With r2SCAN on r2SCAN+rVV10 geometries, we obtain for a C atom (in C5H7O2; bonded to O and 2 C; one of 2 alike) of the adsorbed product of the step Cu(acac)2 → Cu(acac)* + acac* on adsorbate-free Ir(111) (coverage 0.98 per nm²) (remark: the product may have lower forms) a Bader charge of C (ground state) of 0.85 e, a Bader charge of C (with the core hole, counting its charge) of -0.28 e, an adsorbate's gain of Bader electrons with the core hole (which overstates the charge transfer) of 0.96 and a range of the initial-state C 1s shifts over the like atoms (highest less lowest) of 0.05 eV. With DFT-r2SCAN, we obtain for the (F_C + Ga_Si) complex in 4H-silicon carbide (space group P6_3mc) (4H polytype, charge 0, on the Si site with 4 C at 1.89 to 1.90 Å and the C site with 4 Si at 1.89 Å) a Bader charge of C (mean over 2 atoms 2.2 Å from the defect's centre) of -2.52 e, a Bader charge of Si (one atom 2.6 Å from the defect's centre) of 2.89 e, a Bader charge of C (one atom 2.7 Å from the defect's centre) of -2.50 e, a Bader charge of Si (mean over 2 atoms 2.7 Å from the defect's centre) of 2.08 e, a Bader charge of Si (one atom 2.9 Å from the defect's centre) of 2.79 e and a Bader charge of C (mean over 2 atoms 3.1 Å from the defect's centre) of -2.79 e.